Q: What does PBEsol on r²SCAN+rVV10 geometries give for the 180° domain boundary on (10-10) in wurtzite Al0.333Sc0.333Ga0.333N (zigzag inversion domain wall IDB*, one random distribution of the alloying elements, 216 sites in the model) (remark: not checked against measurements)?
A: The domain-wall energy is 183 mJ/m² and the mean barrier for sideways motion of the flat domain wall by one step is 322 mJ/m².

Q: What does r²SCAN give for a 180° domain wall on the (010) plane of Pca2_1 Hf0.5Zr0.5O2 (with the tetragonal pattern reversed and the polar layers in register, which is locally Pbca, cations ordered in planes that alternate along c, at -1% biaxial strain across the polar axis) (remark: not checked against measurements)?
A: The domain-wall energy is -40.4 mJ/m², the energy barrier for collective wall migration by one step (O remains in its cation tetrahedron) is 485.9 mJ/m² and the ΔP across the wall (O staying in its cation tetrahedron) is 110.7 μC cm⁻².

Q: What does LDA on r²SCAN+rVV10 geometries give for the 180° domain boundary on (11-20) in wurtzite ZnO (armchair inversion domain wall, biaxial strain of +4% normal to the polar axis) (remark: not checked against measurements)?
A: The domain-wall energy is 156.6 mJ/m² and the activation energy per unit area for moving the entire domain wall one step is 74.4 mJ/m².

Task: estimate the r²SCAN result for the 180° domain boundary on (11-20) in wurtzite ZnSe (armchair inversion domain wall, biaxial strain of -3% normal to the polar axis) (remark: not checked against measurements).
Answer: domain-wall energy 202.7 mJ/m², activation energy per unit area for moving the entire domain wall one step 147.3 mJ/m² and polarization jump across the domain wall 124.2 μC cm⁻²

Task: estimate the r²SCAN result for a 180° domain wall on the (010) plane of Pca2_1 ZrO2 (with the tetragonal pattern reversed and the polar layers in register, which is locally Pbca, strained across the polar axis by 0% along a and +3% along b) (remark: not checked against measurements).
Answer: domain-wall energy 17.9 mJ/m², barrier for the whole domain wall to move one step, with oxygen crossing the cation plane 222.6 mJ/m² and polarization step across the DW, with oxygen crossing the cation plane 139.3 μC cm⁻²

Q: What does PBEsol on r²SCAN+rVV10 geometries give for the 180° domain wall on (10-10) in wurtzite Al0.926Sc0.037B0.037N (the zigzag inversion boundary IDB*, one random arrangement of 216 sites) (remark: not checked against measurements)?
A: The domain-wall energy is 236 mJ/m² and the mean barrier for sideways motion of the flat domain wall by one step is 478 mJ/m².

Task: estimate the LDA on r²SCAN+rVV10 geometries result for a 180° domain wall on the (010) plane of Pca2_1 HfO2 (reversed tetragonal pattern, in-register polar layers, locally Pbca, under +1% biaxial strain across the polar axis) (remark: not checked against measurements).
Answer: domain-wall energy -23.5 mJ/m² and energy barrier for collective wall migration by one step (O remains in its cation tetrahedron) 638.0 mJ/m²

Task: estimate the r²SCAN result for the 180° domain wall on (31-40) in wurtzite GaN (an IDB* with a kink every 3½ cells, whose step moves those kinks) (remark: not checked against measurements).
Answer: domain-wall energy 358.4 mJ/m², activation energy per unit area for moving the entire domain wall one step 152.7 mJ/m² and polarization jump across the domain wall 267.2 μC cm⁻²

Task: estimate the GGA-PBEsol result for the 180° domain boundary on (31-40) in wurtzite AlP (array of kinks spaced 3.5 cells apart on an IDB*, wall moves as the kinks move) (remark: not checked against measurements).
Answer: domain-wall energy 220.9 mJ/m², activation energy per unit area for moving the entire domain wall one step 110.9 mJ/m² and polarization jump across the domain wall 184.1 μC cm⁻²

Task: estimate the HSE06 on r²SCAN+rVV10 geometries result for the 180° domain boundary on (11-20) in wurtzite MgS (armchair inversion domain wall, biaxial strain of -3% normal to the polar axis) (remark: not checked against measurements).
Answer: domain-wall energy 114 mJ/m² and activation energy per unit area for moving the entire domain wall one step 139.8 mJ/m²

Task: estimate the LDA on r²SCAN+rVV10 geometries result for the 180° domain wall on (21-30) in wurtzite Al0.630Sc0.370N (an IDB* with a kink every 2½ cells, whose step moves those kinks, one random arrangement of 216 sites) (remark: not checked against measurements).
Answer: domain-wall energy 188 mJ/m²

Task: estimate the r²SCAN+rVV10 result for the 180° domain boundary on (31-40) in wurtzite CuBr (array of kinks spaced 3.5 cells apart on an IDB*, wall moves as the kinks move) (remark: not checked against measurements; the cell's two walls may interact).
Answer: domain-wall energy -14.7 mJ/m² and activation energy per unit area for moving the entire domain wall one step 23.4 mJ/m²